adsorbed RhCl(PF3)2 on Rh(211) with preadsorbed Al at 5.6 atoms/nm², 1.78 nm² cell / rev-vdW-DF2 (remark: an adsorbed state may be short-lived; it may split as it lands) / shortest bond from adsorbate Rh to surface Al 2.50 Å / shortest bond from adsorbate Rh to surface Rh 2.79 Å / shortest bond from adsorbate Cl to surface Rh 2.44 Å / Rh-Cl bond length within the adsorbate 2.70 Å / longest Rh-P bond length within the adsorbate 2.22 Å / longest F-P bond length within the adsorbate 1.59 Å